Calculated properties

Ni2 Pt1 Se6 [R-3]; LDA (remark: doubtful: it includes the strain energy of another functional's geometry); energy of mixing ΔE_mix (reference states: NiSe2 and PtSe2, both in space group P-3m1): 7.165 meV per atom